{"formula": "underdense amorphous InGaZnO₄ of density 5.24 g/cm³", "case": "In atom (bonded to 5 O; 2.62 Å from the defect) at an O vacancy holding two H (charge +2; as one H on metal and a hydroxyl; the missing O was bonded to 2 In and 2 Zn; nearest metals Zn at 1.9 Å, Zn at 2.0 Å, In at 2.3 Å, In at 2.7 Å and Ga at 3.5 Å)", "xc": "LAK on r²SCAN geometries", "remark": "such values missed their lab check, which had only other elements; a learned potential made the glass; the sign means little, as η is near 1", "nuclear quadrupole interaction constant C_Q(¹¹⁵In) [MHz]": -388}